| Crystal | Space group | Theory | Cell volume per atom [Å^3/atom] |
|---|---|---|---|
| V2TaP | Cmcm | r²SCAN | 13.9 |